{"formula": "Sc5InN6", "sg": "P-3m1", "xc": "LAK", "remark": "doubtful: it includes the strain energy of another functional's geometry", "energy of formation [eV/atom]": -1.73}
{"formula": "MgZr3Pt2AgAl2", "sg": "Amm2", "xc": "DFT (LDA)", "remark": "doubtful: it includes the strain energy of another functional's geometry", "energy of formation [eV/atom]": -0.70}
{"formula": "Ir2Si", "sg": "Fm-3m", "xc": "PET-OMat-S (machine-learned potential)", "energy of formation [eV/atom]": -0.46}
{"formula": "Rh2CuAl4", "sg": "P4/mmm", "xc": "MS2", "remark": "doubtful: it includes the strain energy of another functional's geometry", "energy of formation [eV/atom]": -0.62}
{"formula": "PbSiO4", "sg": "P222_1", "xc": "hybrid DFT (HSE06)", "energy of formation [eV/atom]": -1.64}
{"formula": "Cd4ZnSeTe4", "sg": "R3m", "xc": "DFT (r2SCAN)", "energy of formation [eV/atom]": -0.59}
{"formula": "Pt3Se4S2", "sg": "C2/m", "xc": "r²SCAN+rVV10", "remark": "doubtful: it includes the strain energy of another functional's geometry", "energy of formation [eV/atom]": -0.46}
{"formula": "Ni2CuAl2", "sg": "P3m1", "xc": "DFT-PBEsol", "energy of formation [eV/atom]": -0.37}